Mg2Ir2Zn in P4/mbm, #127 was studied in r2SCAN, where its mean ε2 over 800–2500 nm (interband only, no Drude term) equals 8.8. Within r2SCAN, HfNiRhCu in Pmmm, #47 is found to have a mean ε2 over 800–2500 nm (interband only, no Drude term) of 15. Within r2SCAN, ScHf3Ir4 in Pmmm, #47 is found to have a mean ε2 over 800–2500 nm (interband only, no Drude term) of 22. Ti2ZnGa3 in Cmmm, #65 was studied in r2SCAN, where its mean ε2 over 800–2500 nm (interband only, no Drude term) equals 25.